- non-crystalline HfO₂ with 6.7 surface OH groups per square nanometer, reaction GaCl3 → GaCl2* + Cl* at a full inhibitor layer of aniline (bound by aniline + OH* → C6H6N* + H2O; 4.2 per nm²), 1.19 nm² cell: r²SCAN+rVV10 (remark: not checked against measurements; from a constrained structure, not a true saddle; one patch of a glass that a learned potential made; the constraint may raise the top) transition-state energy relative to the separated reactants -0.11 eV, reaction barrier from the adsorbed state 1.03 eV, transition-state energy difference between the inhibited and uninhibited surfaces (inhibited − uninhibited, each at its best site) 1.64 eV
- clean TiN (100) facet, reaction MoO2Cl2 → MoO2Cl* + Cl* at a full inhibitor layer of hexafluoroacetylacetone (enol) (bound by Hhfac → C5HO2F6* + ½ H2; 2.8 per nm²), less one molecule per cell,, 1.78 nm² cell: rev-vdW-DF2//r²SCAN+rVV10 (remark: not checked against measurements; its electronic state is in doubt) transition-state energy relative to the separated reactants -1.60 eV, reaction barrier from the adsorbed state 0.65 eV, transition-state energy difference between the inhibited and uninhibited surfaces (inhibited − uninhibited, each at its best site) 1.65 eV, reaction energy with the products still adsorbed, referenced to the separated reactants -1.73 eV
- clean copper (110) surface, reaction Hf(NMe2)4 → C8H23HfN4* + H* (by C-H scission; Hf(NMe2)4 = tetrakis(dimethylamido)hafnium) at a full inhibitor layer of aniline (bound by aniline → C6H6N* + ½ H2; 3.7 per nm²), 1.08 nm² cell: optB88-vdW//r²SCAN+rVV10 (remark: not checked against measurements) transition-state energy relative to the separated reactants 0.25 eV, reaction barrier from the adsorbed state 1.27 eV, reaction energy with the products still adsorbed, referenced to the separated reactants -0.19 eV
- clean ruthenium (0001) surface, reaction Co(iPr-amd)2 → C16H33CoN4* + H* (by C-H scission; Co(iPr-amd)2 = bis(N,N'-diisopropylacetamidinato)cobalt), 1.57 nm² cell: rev-vdW-DF2//r²SCAN+rVV10 (remark: r2SCAN+rVV10 missed its lab check on barriers) transition-state energy relative to the separated reactants -3.52 eV
- OH-covered wurtzite CoO(0001) (5.7 bridging OH/nm²) as a model for the native oxide on Co, reaction C4H9S* + H2O → BuSH + OH* at a full inhibitor layer of butanethiol (bound by BuSH + OH* → C4H9S* + H2O; 5.7 per nm²), 1.40 nm² cell: HSE06-D3(BJ)//r²SCAN+rVV10 (remark: r2SCAN+rVV10 missed its lab check on layers' densities and losses) transition-state energy relative to the separated reactants 0.26 eV, reaction energy with the products still adsorbed, referenced to the separated reactants 0.10 eV, reaction energy including product desorption, relative to the separated reactants 1.58 eV, E(separated products) − E(separated reactants), with the surface annealed 0.90 eV, reaction energy for desorption of the gaseous product 1.48 eV
- non-crystalline SiO₂ with 4.1 surface OH groups per square nanometer, reaction O-H* + Hf(NMe2)4 → O-Hf(NMe2)3* + HNMe2 (Hf(NMe2)4 = tetrakis(dimethylamido)hafnium) at a full inhibitor layer of (dimethylamino)dimethyl(octyl)silane (bound by SiMe2(nOct)(NMe2) + H* → SiC10H23* + C2H7N; 2.8 per nm²), 1.45 nm² cell: ωB97M-V//r²SCAN+rVV10 (remark: not checked against measurements; a higher saddle may lie on the way; an unconfirmed saddle; one patch of a glass that a learned potential made; the slab has a lower form) transition-state energy relative to the separated reactants 1.24 eV, reaction barrier from the adsorbed state 2.40 eV
- bare W(110), reaction LaCp3 → C15H14La* + H* (by C-H scission; LaCp3 = tris(cyclopentadienyl)lanthanum) at a full inhibitor layer of butanethiol (bound by BuSH → C4H9S* + ½ H2; 6.1 per nm²), 1.48 nm² cell: r²SCAN+rVV10 (remark: not checked against measurements; from a constrained structure, not a true saddle; the inhibitors move aside, over an unknown barrier) transition-state energy relative to the separated reactants 6.75 eV, reaction barrier from the adsorbed state 7.37 eV, transition-state energy difference between the inhibited and uninhibited surfaces (inhibited − uninhibited, each at its best site) 10.24 eV
- clean molybdenum (110) surface, reaction MoO2Cl2 → MoO2Cl2* (between the inhibitors) at a full inhibitor layer of hexanethiol (bound by HexSH → C6H13S* + ½ H2; 5.9 per nm²), 1.54 nm² cell: rev-vdW-DF2//r²SCAN+rVV10 (remark: not checked against measurements; the inhibitors move aside, over an unknown barrier; the top may be a constrained point on the way into the layer) transition-state energy relative to the separated reactants 1.60 eV, reaction barrier from the adsorbed state 2.17 eV
- non-crystalline Al₂O₃ with 7.2 surface OH groups per square nanometer, reaction O-H* + SiHCl3 → O-SiHCl2* + HCl, 1.11 nm² cell: optB88-vdW//r²SCAN+rVV10 (remark: r2SCAN+rVV10 missed its lab check on barriers; a lower path may exist; an adduct forms first, over the path's highest saddle; one patch of a glass that a learned potential made; other bonds change too; the slab has a lower form) transition-state energy (relative to the separated reactants, after an earlier step) -0.87 eV
- model ruthenium native oxide, disordered RuO₂ on Ru(0001), OH density 3.8 per nm², reaction O-[C4H12NSi]* + Ru(EtCp)2 → O-Ru(EtCp)* + [C4H12NSi]EtCp (Ru(EtCp)2 = bis(ethylcyclopentadienyl)ruthenium) at a full inhibitor layer of bis(dimethylamino)dimethylsilane (bound by SiMe2(NMe2)2 + H* → SiC4H12N* + C2H7N; 1.9 per nm²), 1.57 nm² cell: rev-vdW-DF2//r²SCAN+rVV10 (remark: not checked against measurements; from a constrained structure, not a true saddle; its electronic state is in doubt; one patch of a glass that a learned potential made) transition-state energy relative to the separated reactants 4.68 eV, reaction barrier from the adsorbed state 5.36 eV
- wurtzite-phase ZnO(0001) hydroxylated to a coverage of 5.6 bridge-bonded OH per nm², reaction O-H* + Hf(NMe2)4 → O-Hf(NMe2)3* + HNMe2 (Hf(NMe2)4 = tetrakis(dimethylamido)hafnium) at a full inhibitor layer of (dimethylamino)trimethylsilane (bound by SiMe3(NMe2) + H* → SiC3H9* + C2H7N; 2.8 per nm²), 1.44 nm² cell: HSE06-D3(BJ)//r²SCAN+rVV10 (remark: not checked against measurements; the polar slab has an unscreened field) transition-state energy relative to the separated reactants 2.45 eV, reaction barrier from the adsorbed state 3.06 eV, transition-state energy difference between the inhibited and uninhibited surfaces (inhibited − uninhibited, each at its best site) 5.52 eV, reaction energy with the products still adsorbed, referenced to the separated reactants 1.65 eV, reaction energy including product desorption, relative to the separated reactants 0.84 eV
- a-Si₃N₄ surface bearing 4.3 NH₂ groups and 4.3 NH groups per nm², reaction N-H* + Hf(NMe2)4 → N-Hf(NMe2)3* + HNMe2 (Hf(NMe2)4 = tetrakis(dimethylamido)hafnium) at a full inhibitor layer of octylphosphonic acid (bound by OctPO3H2 + NH2* → PC8H18O3* + NH3; 4.3 per nm²), 1.16 nm² cell: rev-vdW-DF2//r²SCAN+rVV10 (remark: not checked against measurements; from a constrained structure, not a true saddle; its edge-sharing tetrahedra may be unusually reactive; one patch of a glass that a learned potential made; other bonds change too; the slab has a lower form) transition-state energy relative to the separated reactants 12.20 eV, reaction barrier from the adsorbed state 12.72 eV, transition-state energy difference between the inhibited and uninhibited surfaces (inhibited − uninhibited, each at its best site) 12.83 eV